Simulation summary

When InAl3As4 in P-43m is calculated with hybrid DFT (HSE06), the calculated smallest valence-to-conduction band separation at the same k-point is 2.18 eV, the calculated electronic band gap Eg with SOC included is 2.06 eV, the ρ_calc is 4.26 g/cm³ and the decomposition energy (negative if stable) is 12 meV atom⁻¹.

When rhombohedral CsPbF3 is calculated with hybrid DFT (HSE06), the calculated smallest valence-to-conduction band separation at the same k-point is 4.83 eV.

When YHfZr4GeNbO16 in P-42m, tetragonal is calculated with DFT (r2SCAN), the calculated smallest valence-to-conduction band separation at the same k-point is 4.30 eV.

We ran hybrid DFT (HSE06) on SrSe3 in P4/n, tetragonal and found that its calculated smallest valence-to-conduction band separation at the same k-point is 2.06 eV.